Simulation summary

single Li atom on freestanding graphene containing a C monovacancy at 2% biaxial tension
functional: HSE06+rVV10 on r²SCAN+rVV10 geometries
remark: not checked against measurements
through-plane migration barrier across the sheet from the landing site: 2.35 eV

one Au atom on defect-free freestanding single-layer 1T-SnS2
functional: rev-vdW-DF2 on r²SCAN+rVV10 geometries
remark: not checked against measurements
through-plane migration barrier across the sheet from the landing site: 2.23 eV

Ga adatom on free-standing 1H-MoS2 monolayer with a MoS_3 vacancy cut from the upper face, one Mo removed with three of its S neighbours
functional: RPBE on r²SCAN+rVV10 geometries
remark: not checked against measurements; a trap on the path costs more to leave; from below, a trap on the path costs more to leave; leaving the opening costs more
Ea for penetration of the sheet from above, from the landing site: 0.28 eV
energy barrier for penetration through the sheet from below, measured from the landing site: 0.25 eV

one Na atom on free-standing monolayer h-BN with a single B vacancy, at 2% biaxial tension
functional: r²SCAN+rVV10
remark: not checked against measurements; leaving the opening costs more
through-plane migration barrier across the sheet from the landing site: 2.89 eV

one Rh atom on free-standing monolayer 1T-TiS2 with two S vacancies, one in each face and as close as they can be
functional: rev-vdW-DF2 on r²SCAN+rVV10 geometries
remark: not checked against measurements; the empty opening is metastable; a trap on the path costs more to leave; assumes that the spin changes freely
through-plane migration barrier across the sheet from the landing site: 0.51 eV

K adatom on free-standing 1H-MoS2 monolayer with a θ = 21.8° 5-7 tilt GB featuring S-S bonds
functional: RPBE on r²SCAN+rVV10 geometries
remark: not checked against measurements; assumes that the spin changes freely
through-plane migration barrier across the sheet from the landing site: 7.19 eV

one Na atom on defect-free freestanding single-layer 1T-TiS2
functional: HSE06+rVV10 on r²SCAN+rVV10 geometries
remark: not checked against measurements
through-plane migration barrier across the sheet from the landing site: 4.33 eV

single Ti atom on Se-deficient freestanding monolayer 1T-PtSe2, one Se atom removed from the top surface
functional: r²SCAN+rVV10
remark: not checked against measurements
Ea for penetration of the sheet from above, from the landing site: 3.01 eV
energy barrier for penetration through the sheet from below, measured from the landing site: 0.26 eV